DFT results

[HSE] O vacancy with added F near the interface of monoclinic HfO2(001) on amorphous SiO2, defect depth 0.5 Å from interface 2, host m-HfO2 (remark: one site in one model; includes a wider rearrangement of the stack; this method missed its lab check): defect level (+1/-1) measured from the valence band edge of monoclinic HfO2 = 3.94 eV, defect level (-1/-2) measured from the valence band edge of monoclinic HfO2 = 5.36 eV